crystal	space group	functional	result
Ni6OF11	Amm2	r2SCAN+U	on-site magnetic moment m_O 0.82 μ_B
Co2Pd5Pt4	P2/m, no. 10	r²SCAN	on-site magnetic moment m_Co 2.32 μ_B
Li2CeUS4	P2/m, no. 10	r²SCAN	on-site magnetic moment m_Ce 1.05 μ_B; on-site magnetic moment m_U 2.49 μ_B
Sr2PdPuO6	R-3	r²SCAN	on-site magnetic moment m_Pd 0.19 μ_B; on-site magnetic moment m_Pu 3.33 μ_B
K5Hg3F12	P-62m, no. 189	r²SCAN	on-site magnetic moment m_Hg 0.11 μ_B
FePdPtCu	I-4m2, no. 119	r²SCAN	on-site magnetic moment m_Fe 3.45 μ_B; on-site magnetic moment m_Pd 0.30 μ_B; on-site magnetic moment m_Pt 0.36 μ_B; on-site magnetic moment m_Cu 0.04 μ_B
GdSi3N5	P212121, no. 19	r²SCAN	on-site magnetic moment m_Gd 6.88 μ_B
Cs3Rb2PuO6	C2/m, no. 12	r2SCAN+U	on-site magnetic moment m_Pu 1.31 μ_B